Calculations on decohesion at a (10-10) layer of interstitial hydrogen atoms in hexagonal gallium nitride GaN in P6<sub>3</sub>mc (wurtzite structure, 12.09 H per nm² or 2 per primitive cell of the plane, neutral cell, cut between atomic planes 1.84 Å apart, with Ga and N outermost on both sides, with H on the relaxed surface after cleaving) with r2SCAN yield a Bader charge of H (the lower of its 2 distinct values) of -0.39 e, a Bader charge of H (the higher of its 2 distinct values) of 0.41 e, a shortest H-N distance of 1.02 Å, a height of H above the outermost host atom (the lower of its 2 distinct values) of 0.82 Å, a height of H above the outermost host atom (the higher of its 2 distinct values) of 1.49 Å and a shortest H-Ga distance of 1.558 Å. Calculations on an O atom (neighbours Zn at 1.97 Å (which has 4 O), In at 2.08 Å (4 O), In at 2.16 Å (5 O), In at 2.55 Å (6 O); 3.02 Å from the defect) at interstitial H (charge -1; as H on metal; nearest metals Zn at 1.7 Å, In at 2.0 Å, Zn at 2.7 Å, In at 2.8 Å and Zn at 2.9 Å) in amorphous indium-zinc oxide (1:2 In:Zn) with HSE06 ΔSCF on r2SCAN geometries (remark: not checked against measurements; a learned potential made the glass; usually not the lowest form at this charge; includes a lasting rearrangement of the glass; without the cell's charged background, about 0.2 eV higher per unit of positive charge) yield a core-level O 1s binding-energy shift (relative to its element's mean in the defect-free film) of 0.48 eV. With PBEsol ΔSCF on r2SCAN+rVV10 geometries, we obtain for an O atom (in a molecule with no bond to the surface; bonded to H and P; donating an H bond to O; one of 2 alike) of intact adsorbed BuPO3H2 on α-cristobalite SiO2(101) with 2.4 OSiMe3 and 2.4 OH per nm² (coverage 0.61 per nm²) (remark: its lab check passed, but had no case like this; one of several forms of this termination) a core-level O 1s binding energy (from the vacuum level of the adsorbate-free surface, calibrated to one measured line) of 537.72 eV and a core-level O 1s binding-energy shift (relative to the substrate's own line) of 0.49 eV. With PBEsol ΔSCF on r2SCAN+rVV10 geometries, we obtain for an O atom (bonded to H and C, and to Hf of the surface; donating 2 H bonds to O) of intact adsorbed 2,2,6,6-tetramethyl-3,5-heptanedione (enol) on hydroxyl-covered monoclinic HfO<sub>2</sub>(-111) with OH densities of 2.3 nm⁻² (terminal) and 2.3 nm⁻² (bridging) (coverage 0.57 per nm²) (remark: its lab check passed, but had no case like this; at best metastable, as a reacted form is lower) a core-level O 1s binding energy (from the vacuum level of the adsorbate-free surface, calibrated to one measured line) of 538.86 eV and a core-level O 1s binding-energy shift (relative to the substrate's own line) of 3.51 eV. With r2SCAN, we obtain for Cr on the Ti site (Cr<sub>Ti</sub>) in rutile TiO<sub>2</sub> in P4<sub>2</sub>/mnm (charge +2) a Bader charge of O (mean over 3 atoms 1.7 Å from the defect's centre) of -0.90 e, a Bader charge of O (mean over 2 atoms 2.0 Å from the defect's centre) of -1.09 e, a Bader charge of O (one atom 2.2 Å from the defect's centre) of -1.10 e, a Bader charge of Ti (mean over 2 atoms 3.0 Å from the defect's centre) of 2.33 e, a Bader charge of O (one atom 3.3 Å from the defect's centre) of -1.16 e and a Bader charge of O (mean over 3 atoms 3.4 Å from the defect's centre) of -1.16 e. With PBEsol on HSE06 geometries, we obtain for Al on Ga's site next to Be on Ga's site in β-Ga2O3 in C2/m (charge +1, spin 1, on the Ga site with 4 O at a mean 1.84 Å and the Ga site with 6 O at a mean 2.00 Å, about C1 symmetry, nucleus: Ga with 4 O at 1.81 to 1.93 Å, 3.37 Å from the atom with the most spin) (remark: the isotropic part lacks core polarization) an isotropic ⁶⁹Ga hyperfine coupling a of -29.3 MHz and an axial ⁶⁹Ga hyperfine coupling b (A∥ = a + 2b) of -0.46 MHz. With HSE06, we obtain for a F–F defect pair (F<sub>O</sub>–F<sub>O</sub>) in tetragonal HfSiO<sub>4</sub> in I4<sub>1</sub>/amd (charge +1, spin 1/2, about C2 symmetry, nucleus: O with 1 Si at 1.63 Å and 2 Hf at 2.13 to 2.24 Å, 3.41 Å from the atom with the most spin, mean of 2 alike) (remark: this charge is never the stable one) a principal ¹⁷O hyperfine value (smallest in size) of -9.85 MHz, a principal ¹⁷O hyperfine value (middle in size) of -9.95 MHz, a principal ¹⁷O hyperfine value (largest in size) of -17.2 MHz and a core-polarization part of the isotropic ¹⁷O hyperfine coupling of 1.61 MHz. With DD-r2SCAN, we obtain for a Se–C defect pair (Se<sub>As</sub>–C<sub>As</sub>) in ZB GaAs (in its lowest form at each charge) a lowest principal value of the elastic dipole (positive if it expands the crystal) (charge 0) of -11.7 eV, a middle principal value of the elastic dipole (positive if it expands the crystal) (charge 0) of -11.7 eV and a highest principal value of the elastic dipole (positive if it expands the crystal) (charge 0) of -10.2 eV. Calculations on the etch step *AlCl + HCl(g) → *AlCl-Cl + H (on 1 Cl) (HCl splitting its H-Cl bond; once the site has reacted with 1 HCl) on bare surface of noncrystalline Al<sub>2</sub>O<sub>3</sub> (at a site with one Al that starts bonded to O at 1.71, O at 1.79, O at 1.82 and Cl at 2.11 Å, 1.11 nm² cell) with r2SCAN+rVV10 (remark: one patch of a glass that a learned potential made; other bonds change too; the product isn't quite the equation's) yield a zero-point correction to the reaction energy (from the separated reactants to the product) of 0.05 eV. With r2SCAN, we obtain for an In atom (bonded to 6 O; 3.84 Å from the defect) at an O vacancy holding one H (charge +1; as H on metal; the missing O was bonded to 2 In and 2 Zn; nearest metals Zn at 1.9 Å, In at 2.2 Å, In at 2.3 Å, Zn at 2.7 Å and In at 3.8 Å) in amorphous indium-zinc oxide (5:1 In:Zn) (remark: such values missed their lab check, which had only other elements; a learned potential made the glass) a quadrupole coupling C_Q of ¹¹⁵In of -117 MHz and a field-gradient asymmetry η of 0.83. With r2SCAN molecular dynamics, we obtain for a recoil event initiated on the antimony sublattice of cubic aluminum antimonide AlSb in F-43m (bonded to 4 Al, 144-atom cell at 0 K, kicked along [-0.08 -1 -0.75], 33° from pointing at a bonded neighbour, on a line that passes 0.7 Å from the Sb atom 4.3 Å ahead, one trajectory after a recoil of 24.8 eV) a number of vacant Al sites left of 1, a number of vacant Sb sites left of 0.00, a number of atoms left out of place (interstitial, shifted or on another element's site) of 1, a number of atoms that took a like atom's site of 2 and a final distance of the struck atom from its site of 4.1 Å. With HSE06, we obtain for a vacancy–Na defect pair (V<sub>Mg</sub>–Na<sub>Mg</sub>) in cubic magnesium oxide MgO in Fm-3m (charge -1, spin 1, about C2v symmetry, nucleus: O with 5 Mg at 2.02 to 2.07 Å, 3.08 Å from the atom with the most spin, mean of 2 alike) an isotropic ¹⁷O hyperfine coupling a of -4.05 MHz, an axial ¹⁷O hyperfine coupling b (A∥ = a + 2b) of -4.66 MHz, a quadrupole coupling eQVzz/h of ¹⁷O of 0.89 MHz, a field-gradient asymmetry η of 0.68, a net spin on the atom (in its Voronoi cell) of 0.062 electrons and a net s spin on the atom (in its PAW sphere) of 0.002 electrons. With HSE06 + one-dimensional multiphonon theory, we obtain for Ti on the Hf site (Ti<sub>Hf</sub>) in hafnium zirconium oxide HfZrO<sub>4</sub> in Pc (net spin 2 μB at charge +2 and 1 μB at charge +1) (remark: the same atoms are lower as another defect; the host also self-traps holes; such values missed their lab check badly, and real capture can be far faster) a direct multiphonon capture cross-section at 300 K (hole capture at charge +1) of 6e-18 cm², a direct multiphonon capture cross-section at 150 K (hole capture at charge +1) of 2.8e-19 cm², a direct multiphonon capture cross-section at 450 K (hole capture at charge +1) of 2.7e-17 cm², a direct multiphonon capture coefficient at 300 K (hole capture at charge +1) of 4.5e-11 cm³/s and an activation energy of the capture cross-section near 300 K (hole capture at charge +1) of 0.11 eV. With r2SCAN+rVV10//rev-vdW-DF2, we obtain for cyclo[C(CH<sub>3</sub>)(O)CHCHCHCH](ads) on Rh(100) (remark: the same calculation in rev-vdW-DF2 missed its lab check) a formation energy (against CH4(g), H2O(g) and H2(g)) of 5.00 eV. With ωB97M-V//r2SCAN+rVV10, we obtain for the reaction Ca* + 2 F* + 2 PMe3(g) → Ca vacancy + CaF2(PMe3)2(g) at a top Ca atom (originally bonded to 7 F) on CaF<sub>2</sub> (111) (1.52 nm² cell) (remark: not checked against measurements) an overall reaction energy per atom removed of 5.07 eV. Calculations on an isolated Hf adatom on the bare TiC(100) surface with rev-vdW-DF2 (remark: the same calculation in r2SCAN+rVV10 missed its lab check on metal adatoms) yield an adsorption energy from the free atom (negative if bound) of -4.787 eV.